Computed values

- Cu2MnBr6, sheet: LDA maximum local spin moment 3.211 μ_B
- Co4V4Ge7 [I4/mmm, No. 139]: PBE maximum local spin moment 0.000 μ_B
- trirutile-type Li2MoF6: RPBE maximum local spin moment 1.691 μ_B
- K2Ni3SiAs4 [C222, No. 21]: PBE maximum local spin moment 0.000 μ_B
- HfVTi2O8 [Cmmm, No. 65], +1.6% [100] uniaxial strain: PBEsol maximum local spin moment 0.861 μ_B, energy relative to the unstrained structure 3.090 meV atom⁻¹, longitudinal stress in uniaxial tension (+) or compression (−) 6.049 GPa
- CsNiGeO4 [P63, No. 173]: PBE+U maximum local spin moment 2.110 μ_B
- Cu2FeSiTe4 [Fmm2, No. 42], (001) biaxial strain, ε = +1.6%: PBE+U maximum local spin moment 3.544 μ_B
- NaBaV2F11 [I4/m, No. 87]: PBE+U maximum local spin moment 1.030 μ_B